{"formula": "MgLa3Y2", "sg": "P4/mmm", "xc": "r²SCAN", "remark": "doubtful: it relaxed to a cell whose proportions differ from the given one's by over 8%", "compression modulus [GPa]": 32}
{"formula": "PbB₂Se₃S", "sg": "C2", "xc": "r²SCAN", "average nearest-neighbor distance around Se (CN = 2) [Å]": 2.076, "average nearest-neighbor distance around S (CN = 2) [Å]": 1.916}
{"formula": "Ir₄S₃OCl₄", "sg": "P3m1", "xc": "rVV10", "min. optical phonon freq. at Γ (imag. as negative) [cm^-1]": 93.56}
{"formula": "L21 MnRh₂Si", "xc": "PBEsol", "density of states within about 0.2 eV of the Fermi energy [states/eV per atom]": 0.512, "⟨v_F⟩ [10⁵ m/s]": 3.834, "spin polarization ratio near the Fermi energy [%]": 1.03, "maximum atom-resolved spin moment [Bohr magnetons]": 3.634}
{"formula": "TbRu₂B₂", "sg": "I4/mmm", "xc": "PBEsol", "magnetic moment per atom [μB/atom]": 1.23}
{"formula": "GaB₂P₂Sb", "sg": "P3m1", "xc": "HSE06", "computed smallest direct gap [eV]": 1.173}
{"formula": "BaCaAg₂As₂", "sg": "P-3m1", "case": "+1% biaxial strain in the (11-20) plane", "xc": "r²SCAN", "volume [Å³/atom]": 25.2}
{"formula": "Ba₂Al₄Si₃As", "sg": "P-4m2", "xc": "SG4", "density of states within about 0.2 eV of the Fermi energy [states/eV per atom]": 0.329}
{"formula": "CdPbBr₆", "sg": "R-3", "xc": "HSE06", "min. optical phonon freq. at Γ (imag. as negative) [cm^-1]": 32.72}
{"formula": "V₂Co", "sg": "Fmmm", "xc": "PBEsol", "density of states within about 0.2 eV of the Fermi energy [states/eV per atom]": 1.355, "⟨v_F⟩ [10⁵ m/s]": 2.760, "G_VRH [GPa]": 69.39, "Hill Young's modulus E_H [GPa]": 188.8, "Poisson's ratio (Hill)": 0.361, "longitudinal wave speed c_L in a polycrystal [km/s]": 6.504}
{"formula": "Rh₃In", "sg": "I4/mmm", "xc": "PBEsol+DMFT", "max. long-lived d moment (PM state) [Bohr magnetons]": 0.150, "maximum instantaneous local moment of a d shell [Bohr magnetons]": 1.276, "QP mass enhancement": 1.231}
{"formula": "ScSnTe", "sg": "P4/nmm", "case": "at 4 GPa", "xc": "PET-OMat-S (machine-learned potential)", "min. optical phonon freq. at Γ (imag. as negative) [cm^-1]": 52.48}
{"formula": "Pb₂ZnO₂I₂", "sg": "C2/m", "xc": "r2SCAN+rVV10", "mean bond length between the Zn site and its 2 nearest neighbours [Å]": 1.889}
{"formula": "Ti2InN", "sg": "P63/mmc", "xc": "optB86b-vdW", "density of states within about 0.2 eV of the Fermi energy [states/eV per atom]": 0.575}
{"formula": "Sn2Se2S", "sg": "Pm", "xc": "r2SCAN+rVV10", "E_f [eV atom⁻¹]": -0.46}
{"formula": "Sc2InAlN4", "sg": "R-3m", "xc": "mBJ", "conduction-band effective mass [m_e]": 0.66}
{"formula": "CoCuAl₂", "sg": "Imm2", "xc": "PET-OMat-S (machine-learned potential)", "compression modulus [GPa]": 139}
{"formula": "CsCd2BO3Cl2", "sg": "R32", "xc": "MS1", "volume [Å³/atom]": 27.7}
{"formula": "FrNiH", "sg": "Cmcm", "xc": "BEEF-vdW", "θ_D from elastic constants [K]": 113.4}
{"formula": "Sr₃SSe₂", "sg": "P-3m1", "case": "+1% uniaxial strain along [1-100], other dimensions held", "xc": "PBEsol", "remark": "without LO-TO splitting", "ω_max(Γ) [cm^-1]": 228}
{"formula": "Pd₃Au", "sg": "I4/mmm", "xc": "MACE-MPA-0 (machine-learned potential)", "ΔE relative to Pm-3m [meV per atom]": 6.11}
{"formula": "Pb₅CdS₆", "sg": "P-3m1", "xc": "PBEsol", "θ_D from elastic constants [K]": 218.9}
{"formula": "Ge2Si", "sg": "P-62m", "xc": "PET-OMat-S (machine-learned potential)", "volume [Å³/atom]": 18.4}
{"formula": "Ba2TaSnO6", "sg": "Fm-3m", "xc": "PBEsol", "compression modulus [GPa]": 141}